Simulation summary

According to hybrid DFT (HSE06), missing O atom with H added, near the boundary of amorphous Al2O3 on amorphous In3GaZn2O8 (0.4 angstroms inside the Al2O3 (amorphous) from interface 2) (remark: one site in one model; one charge is only metastable; the passivant doesn't stay bonded at the defect; a nearby site is lower; a lower state of another sort isn't counted; includes a wider rearrangement of the stack; its depth differs with its charge; this method missed its lab check) has a trap energy ET − EV for the +3/+2 transition, with respect to the a-In3GaZn2O8 valence band of 3.01 eV.